Calculated properties

Within DFT-PBEsol, cubic BaMoO3 (remark: without LO-TO splitting) is found to have a highest phonon wavenumber at q = 0 (without LO–TO splitting) of 561 cm-1. Within PET-OMat-S (machine-learned potential), InScNP (No. 156) (with the lattice vectors of InScNAs) (remark: without LO-TO splitting) is found to have a highest phonon wavenumber at q = 0 (without LO–TO splitting) of 421 cm-1. Within optB88-vdW, RbKAu2 (Fm-3m) (remark: without LO-TO splitting) is found to have a highest phonon wavenumber at q = 0 (without LO–TO splitting) of 138 cm-1. Sr3Hg3As2P (No. 174) was studied in PET-OMat-S (machine-learned potential) (remark: without LO-TO splitting), where its highest phonon wavenumber at q = 0 (without LO–TO splitting) equals 158 cm-1. Pb2TiO4 (I4/mmm) was studied in DFT-PBEsol (remark: without LO-TO splitting), where its highest phonon wavenumber at q = 0 (without LO–TO splitting) equals 508 cm-1. Within MACE-MPA-0 (machine-learned potential), B2 TiAu (Pm-3m) (remark: without LO-TO splitting) is found to have a highest phonon wavenumber at q = 0 (without LO–TO splitting) of 121 cm-1. Within PET-MAD-S 1.6 (machine-learned potential), HfWCN (P4/mmm) (remark: without LO-TO splitting) is found to have a highest phonon wavenumber at q = 0 (without LO–TO splitting) of 573 cm-1. YAl2GaO6 (No. 146) was studied in SevenNet-l3i5 (machine-learned potential) (remark: without LO-TO splitting), where its highest phonon wavenumber at q = 0 (without LO–TO splitting) equals 687 cm-1.